Computed values

cadmium metasilicate (P21/c), -1% strain applied along the [010] axis by PBEsol+D3 → m_e* 0.37 mₑ
AgCd2GaS4 (I-42m) by r2SCAN meta-GGA → m_e* 0.16 mₑ